Task: estimate the WC result for Ga2Mn in #123.
Answer: density of states within about 0.2 eV of the Fermi level 0.461 states/eV per atom, mean Fermi velocity 4.254 10⁵ m/s, spin polarisation near the Fermi level -5.90 % and largest spin moment on one atom 1.646 μB

Task: estimate the MGGAC result for Co2Ru2TiHfSc2 in #99.
Answer: density of states within about 0.2 eV of the Fermi level 0.381 states/eV per atom, spin polarisation near the Fermi level 38.76 % and largest spin moment on one atom 1.308 μB

Task: estimate the HSE06 hybrid DFT result for Li8Ge in #139.
Answer: density of states within about 0.2 eV of the Fermi level 0.251 states/eV per atom

Q: What does TM give for GaZr6Si in #187 (lattice fixed to that of Ti6GaSi)?
A: The density of states within about 0.2 eV of the Fermi level is 0.526 states/eV per atom.

Task: estimate the DFT-LDA result for Au2Nb3Ti3 in #155.
Answer: density of states within about 0.2 eV of the Fermi level 0.668 states/eV per atom

Task: estimate the DFT-LDA result for Cu3MoS4 in #215 (lattice fixed to that of MoCu3Se4).
Answer: density of states within about 0.2 eV of the Fermi level 0.899 states/eV per atom, spin polarisation near the Fermi level 14.30 % and largest spin moment on one atom 0.153 μB

Task: estimate the DFT-LDA result for AgCa4GeN2 in #38.
Answer: density of states within about 0.2 eV of the Fermi level 0.184 states/eV per atom

Task: estimate the r2SCAN-L result for β-SrSi2 in #141.
Answer: density of states within about 0.2 eV of the Fermi level 0.301 states/eV per atom

Task: estimate the DFT-LDA result for Nb2MoSe4Te2 in P3m1.
Answer: density of states within about 0.2 eV of the Fermi level 0.813 states/eV per atom

Task: estimate the optB88-vdW result for Nb3AlN in Cmcm.
Answer: density of states within about 0.2 eV of the Fermi level 0.572 states/eV per atom

Q: What does GGA-PBEsol give for PdNi3Au3In3 in P3m1 (-0.8% biaxial strain in the (0001) plane)?
A: The density of states within about 0.2 eV of the Fermi level is 0.505 states/eV per atom, the energy relative to the unstrained cell is 1.695 meV/atom and the mean in-plane stress, positive in tension is -1.968 GPa.

Q: What does DFT-LDA give for Al6Pd in #123?
A: The density of states within about 0.2 eV of the Fermi level is 0.412 states/eV per atom.

Task: estimate the HSE06 hybrid DFT result for Ir7Cr in #225 (biaxially strained by -1.5% in the (111) plane).
Answer: density of states within about 0.2 eV of the Fermi level 0.664 states/eV per atom, spin polarisation near the Fermi level 5.96 %, largest spin moment on one atom 2.994 μB, energy relative to the unstrained cell 16.08 meV/atom and mean in-plane stress, positive in tension -12.58 GPa

Task: estimate the GGA-PBEsol result for Na6CdSn2 in C2/m (at 4 GPa).
Answer: density of states within about 0.2 eV of the Fermi level 0.160 states/eV per atom

Task: estimate the r2SCAN+rVV10 result for Si2Te3 in P-31m.
Answer: density of states within about 0.2 eV of the Fermi level 0.353 states/eV per atom

Q: What does MGGAC give for Zr2InSe4 in P2/m?
A: The density of states within about 0.2 eV of the Fermi level is 0.384 states/eV per atom.

Q: What does r2SCAN+rVV10 give for In3PdRh2Y3 in #189?
A: The density of states within about 0.2 eV of the Fermi level is 0.568 states/eV per atom.

Task: estimate the r2SCAN meta-GGA result for W2Co2NiRh in C2 (-0.8% biaxial strain in the (001) plane).
Answer: density of states within about 0.2 eV of the Fermi level 0.949 states/eV per atom, energy relative to the unstrained cell 2.923 meV/atom and mean in-plane stress, positive in tension -4.709 GPa

Task: estimate the GGA-PBEsol result for VS2 in #136.
Answer: density of states within about 0.2 eV of the Fermi level 0.776 states/eV per atom

Q: What does r2SCAN meta-GGA give for Al5Ag3PtIr in #99?
A: The density of states within about 0.2 eV of the Fermi level is 0.275 states/eV per atom.

Task: estimate the r2SCAN meta-GGA result for Ag2Sr2PSb in #187 (at a pressure of 0.5 GPa).
Answer: density of states within about 0.2 eV of the Fermi level 0.012 states/eV per atom

Task: estimate the optB88-vdW result for Al2CuIr in #67 (at a pressure of 6 GPa).
Answer: density of states within about 0.2 eV of the Fermi level 0.082 states/eV per atom

Q: What does DFT-LDA give for Hf6CN2 in P-31m (-1.5% biaxial strain in the (10-10) plane)?
A: The density of states within about 0.2 eV of the Fermi level is 0.868 states/eV per atom.

Q: What does HSE06 hybrid DFT give for PtSnNbS6 in #156 (at a pressure of 4 GPa)?
A: The density of states within about 0.2 eV of the Fermi level is 0.181 states/eV per atom.